When orthorhombic potassium nitrite (Imm2, No. 44) is calculated with PBEsol+D3, the formation energy per atom is -1.20 eV/atom. Experimentally, KNO2 (orthorhombic) has a formation enthalpy of -369.82 kJ/mol, or -0.95823 eV/atom (298.15 K).
We ran r2SCAN+D3(BJ) on rhombohedral Mg2SnSiO6 (R3, No. 146) and found that its formation energy per atom is -2.66 eV/atom.